Computed values

orthorhombic V6Mn5Ir (Immm) was studied in DFT-r2SCAN, where its ΔHf equals -0.28 eV atom⁻¹.
Within DFT-r2SCAN, V3Fe4Ga (R-3m) is found to have a ΔHf of -0.10 eV atom⁻¹.
Within r2SCAN+U+rVV10, monoclinic Cs2FeCl5 (P21/c) is found to have a ΔHf of -1.70 eV atom⁻¹.
Within DFT-r2SCAN, orthorhombic Ho5Pd2In4 (Pbam) is found to have a ΔHf of -0.81 eV atom⁻¹.